## LaAlSe2 in Cm, no. 8
DFT-HSE06 results
a-axis length: 8.416 Å
lattice constant b: 8.464 Å
lattice constant c: 5.944 Å
ρ: 5.435 g/cm³
⟨d_NN⟩: 2.628 Å
lattice parameter β (conventional cell): 110.8 deg

## β-titanium
DFT-PBEsol results
average DOS within approximately ±0.2 eV of the Fermi level: 2.156 states/eV per atom
Fermi-surface average of v_F: 3.045 10⁵ m/s

## ScPdGa in P-6m2, no. 187
DFT-r2SCAN results
volume: 17.4 A^3/atom

## KLiMnCl6 in P312, no. 149
DFT-r2SCAN results
a-axis length: 6.300 Å
ρ: 2.208 g/cm³
⟨d_NN⟩: 2.403 Å